Calculated properties

At the DFT (r2SCAN) level, an O vacancy with added 2 H near the interface of amorphous Al2O3 on amorphous SiO2 (0.6 Å into the amorphous Al2O3 from interface 1) (remark: one site in one model; a lower structure may be missing; the passivant doesn't stay bonded at the defect; includes a wider rearrangement of the stack; an unsure charge correction; its depth differs with its charge; not checked against measurements) shows a binding energy (positive if bound) relative to 2 separate atoms of interstitial H 3.6 Å into the amorphous SiO₂, Fermi level at the VBM of amorphous Al₂O₃ of -0.37 eV.